| Compound | System | Method | Remark | Result |
|---|---|---|---|---|
| gas-phase ligand exchange Nb((CH3)3CN)(N(CH3)2)3 + AlCl3 → Nb((CH3)3CN)(N(CH3)2)2Cl + Al(N(CH3)2)Cl2 | - | ωB97M-V//ωB97X-D3(BJ) | not checked against measurements | enthalpy of reaction at 298 K -47.9 kJ mol⁻¹; reaction Gibbs free energy (T = 100 °C, p = 1 bar) -53.2 kJ mol⁻¹; reaction Gibbs free energy (T = 200 °C, p = 1 bar) -54.5 kJ mol⁻¹; reaction Gibbs free energy (T = 300 °C, p = 1 bar) -55.8 kJ mol⁻¹; reaction Gibbs free energy (T = 400 °C, p = 1 bar) -57.0 kJ mol⁻¹ |
| amorphous In-Ga-Zn oxide (In:Ga:Zn = 5:1:6) | Zn atom (bonded to 4 O at 1.89 to 1.99 Å) (the lower in coupling of 2 such), defect-free, quenched sample 3 | HSE06 on r²SCAN geometries | such values missed their lab check; a learned potential made the glass | ⁶⁷Zn C_Q -19.2 MHz |